{"compound": "(V, N)-codoped ZrO₂ in the antipolar Pbca structure (3.12% cation and 1.56% anion substitution, respectively)", "system": "fully relaxed Zr₃₁VO₆₃N supercell, one special quasi-random structure", "method": "HSE06 on r2SCAN+rVV10 geometries", "remark": "not checked against measurements", "calculated Eg (counting any defect levels) [eV]": 3.87}
{"compound": "m-ZrO₂ in P21/c with Se replacing anions on 3.12% of anion sites", "system": "no applied stress or strain, modeled with a Zr₃₂O₆₂Se₂ cell", "method": "HSE06 hybrid DFT", "remark": "not checked against measurements", "calculated Eg (counting any defect levels) [eV]": 3.62}
{"compound": "non-polar orthorhombic HfO₂ (space group Pbcn) co-doped with 6.25 cat.% Si and 6.25 cat.% Sn", "system": "fully relaxed Hf₂₈Si₂Sn₂O₆₄ supercell, one special quasi-random structure", "method": "r2SCAN meta-GGA", "remark": "not checked against measurements", "calculated Eg (counting any defect levels) [eV]": 4.65}
{"compound": "orthorhombic Pca21 HfO₂ in which La takes 12.5% of the metal sites by filling one adjacent metal plane after another normal to the a axis and 3.12% of the O atoms are removed to balance the charge", "system": "no applied stress or strain, modeled with a Hf₂₈La₄O₆₂ cell", "method": "HSE06 hybrid DFT", "remark": "not checked against measurements", "calculated Eg (counting any defect levels) [eV]": 5.40}